HCOOH* → COOH* + H* on Mo(110) precovered with 6.2 O/nm², lateral cell area: 1.12 nm² / harmonic transition-state theory on r²SCAN+rVV10//rev-vdW-DF2 (remark: the same calculation in rev-vdW-DF2 missed its lab check on clean surfaces' barriers; the barrier may be too high, as the path starts above the reactants' lowest state; the layer rearranges into a higher form than its reference, and a lower one may exist) / log₁₀ of the forward rate constant kf (s⁻¹) at 200 °C: 9.4 / log₁₀ of the forward rate constant kf (s⁻¹) at 300 °C: 10.1 / log₁₀ of the forward rate constant kf (s⁻¹) at 400 °C: 10.6
the reaction Ru(PF3)* → Ru* + PF3* on Ru(0001) precovered with 5.9 CO per nm², 1.02 nm² cell / harmonic transition-state theory on RPBE//rev-vdW-DF2 (remark: a bond is so stretched that an adsorbate may be little more than its pieces; a ligand is bound by another atom than usual) / log₁₀ of the forward rate constant kf (s⁻¹) at 200 °C: 10.1 / log₁₀ of the forward rate constant kf (s⁻¹) at 300 °C: 10.5 / log₁₀ of the forward rate constant kf (s⁻¹) at 400 °C: 10.7
reaction Ir(CH2CHCHCH2)(Cp)* → Ir(Cp)* + CH2CHCHCH2* on Ir(211) precovered with 7.7 O per nm², lateral cell area: 1.82 nm² / harmonic transition-state theory on optB88-vdW//rev-vdW-DF2 (remark: the same calculation in rev-vdW-DF2 missed its lab check on clean surfaces' barriers; may be too fast, as any rise to the separated fragments isn't counted) / log₁₀ of the forward rate constant kf (s⁻¹) at 200 °C: 4.8 / log₁₀ of the forward rate constant kf (s⁻¹) at 300 °C: 6.2 / log₁₀ of the forward rate constant kf (s⁻¹) at 400 °C: 7.2 / log10 of the reactive sticking probability at 300 °C, assuming no blocking by the layer: 0.0
CHCCH(ads) → CHC(ads) + CH(ads) on mixed-terminated (Hf/N) HfN(100) / harmonic transition-state theory on r²SCAN+rVV10//rev-vdW-DF2 (remark: the same calculation in rev-vdW-DF2 missed its lab check on barriers; the saddle is mainly another motion than the bond's breaking) / log₁₀ of the forward rate constant kf (s⁻¹) at 200 °C: -11.5 / log₁₀ of the forward rate constant kf (s⁻¹) at 300 °C: -7.2 / log₁₀ of the forward rate constant kf (s⁻¹) at 400 °C: -4.2 / log10 of the reverse rate constant in s⁻¹ at 300 °C, per site at unit coverages: 4.0
CH3CCH2* dissociating to CH2CCH2* + H* on Al/Cu-terminated η2-CuAl(001) (b < c < a) / harmonic transition-state theory on rev-vdW-DF2 (remark: this method missed its lab check on barriers) / log₁₀ of the forward rate constant kf (s⁻¹) at 200 °C: 6.1 / log₁₀ of the forward rate constant kf (s⁻¹) at 300 °C: 7.2 / log₁₀ of the forward rate constant kf (s⁻¹) at 400 °C: 8.0 / log10 of the reverse rate constant in s⁻¹ at 300 °C, per site at unit coverages: 3.8
the reaction Ni(Me-amd)2* → Ni(CH3NC(CH3)NCH2)(Me-amd)* + H* on Al/Ni-terminated NiAl(110) precovered with 11.0 H per nm², 1.64 nm² cell, Me-amd: N,N'-dimethylacetamidinate / harmonic transition-state theory on optB88-vdW//rev-vdW-DF2 (remark: the same calculation in rev-vdW-DF2 missed its lab check on clean surfaces' barriers; may be too fast, as any rise to the separated fragments isn't counted) / log₁₀ of the forward rate constant kf (s⁻¹) at 200 °C: -6.8 / log₁₀ of the forward rate constant kf (s⁻¹) at 300 °C: -3.4 / log₁₀ of the forward rate constant kf (s⁻¹) at 400 °C: -1.0 / log10 of the reactive sticking probability at 300 °C, assuming no blocking by the layer: 0.0
the reaction CH3C(CH2)NC(CH2)NCH(CH2)CH2* → CH2CH(CH2)NC(CH2)NC(CH2)CH2* + H* on Ni/Si-terminated NiSi(010) (axes b < a < c) / harmonic transition-state theory on RPBE//rev-vdW-DF2 (remark: may include a sideways shift of the top layer, which this method favours) / log₁₀ of the forward rate constant kf (s⁻¹) at 200 °C: 3.8 / log₁₀ of the forward rate constant kf (s⁻¹) at 300 °C: 5.2 / log₁₀ of the forward rate constant kf (s⁻¹) at 400 °C: 6.2 / log10 of the reverse rate constant in s⁻¹ at 300 °C, per site at unit coverages: 6.2
C2H2(ads) → CHC(ads) + H(ads) on CoSi2(110) with mixed Co/Si termination / harmonic transition-state theory on rev-vdW-DF2 (remark: this method missed its lab check on barriers) / log₁₀ of the forward rate constant kf (s⁻¹) at 200 °C: -4.1 / log₁₀ of the forward rate constant kf (s⁻¹) at 300 °C: -1.0 / log₁₀ of the forward rate constant kf (s⁻¹) at 400 °C: 1.2 / log10 of the reverse rate constant in s⁻¹ at 300 °C, per site at unit coverages: 6.4 / base-10 logarithm of the reactive sticking coefficient at 300 °C: 0.0
the reaction Ni(CH2CHCH2)(Cp)* → Ni(cyclo[CCHCHCHCH])(CH2CHCH2)* + H* on Ni-terminated δ-Ni2Si(100) (axes b < a < c) precovered with 13.4 Si per nm², 1.05 nm² cell / harmonic transition-state theory on rev-vdW-DF2 (remark: this method missed its lab check on clean surfaces' barriers; the surface itself rearranges; DFT didn't follow the whole path; may be too fast, as any rise to the separated fragments isn't counted) / log₁₀ of the forward rate constant kf (s⁻¹) at 200 °C: 2.4 / log₁₀ of the forward rate constant kf (s⁻¹) at 300 °C: 4.2 / log₁₀ of the forward rate constant kf (s⁻¹) at 400 °C: 5.5 / base-10 logarithm of the reactive sticking coefficient at 300 °C: 0.0
reaction Rh(Me-amd)(CO)2* → Rh(Me-amd)(CO)* + CO* on Rh(111) precovered with 10.2 O per nm², 1.57 nm² cell, Me-amd: N,N'-dimethylacetamidinate / harmonic transition-state theory on RPBE//rev-vdW-DF2 (remark: may be too fast, as any rise to the separated fragments isn't counted; the reactant is unbound in this method, so this means little) / log₁₀ of the forward rate constant kf (s⁻¹) at 200 °C: 13.0 / log₁₀ of the forward rate constant kf (s⁻¹) at 300 °C: 13.1 / log₁₀ of the forward rate constant kf (s⁻¹) at 400 °C: 13.1
the reaction Al(C2H5)(dmap)* → Al(C2H5)* + dmap* on Al-terminated Ni2Al3(10-11), dmap: 1-dimethylamino-2-propoxide / harmonic transition-state theory on r²SCAN+rVV10//rev-vdW-DF2 (remark: the same calculation in rev-vdW-DF2 missed its lab check on barriers; DFT didn't follow the whole path) / log₁₀ of the forward rate constant kf (s⁻¹) at 200 °C: 3.3 / log₁₀ of the forward rate constant kf (s⁻¹) at 300 °C: 5.0 / log₁₀ of the forward rate constant kf (s⁻¹) at 400 °C: 6.2 / log10 of the reverse rate constant in s⁻¹ at 300 °C, per site at unit coverages: 3.1
CH3NH(ads) → CH2NH(ads) + H(ads) on RuAl(110) with mixed Al/Ru termination / harmonic transition-state theory on RPBE//rev-vdW-DF2 / log₁₀ of the forward rate constant kf (s⁻¹) at 200 °C: 6.7 / log₁₀ of the forward rate constant kf (s⁻¹) at 300 °C: 7.7 / log₁₀ of the forward rate constant kf (s⁻¹) at 400 °C: 8.4 / log10 of the reverse rate constant in s⁻¹ at 300 °C, per site at unit coverages: 5.3